Calculated properties

When the (11-20) facet of ordered Sc0.5Ga0.5N (R-3m, rhombohedral) (7.8 Å film) is calculated with DFT (PBEsol), the conduction band minimum below the vacuum level is 3.2 eV.
When neutral Va_Ni in TiNiSi4 (R-3m, rhombohedral) (24-atom cell, from the pure elements) is calculated with DFT (LDA) (remark: doubtful: it includes the strain energy of another functional's geometry), the formation enthalpy is 2.3 eV.
We ran DFT (r2SCAN) on CoAgCu2 (P3m1) and found that its electronic DOS in a window of about ±0.4 eV centered on the Fermi energy is 0.460 states/eV per atom, its spin polarization near the Fermi level is -39.56 % and its largest atomic spin magnetic moment is 2.063 μB.
We ran DFT (PBE) on the (001) facet of rutile-type WO2 (8.0 Å film) and found that its work function φ is 3.5 eV. As measured, WO2 (P21/c) has a work function of 4.95 eV.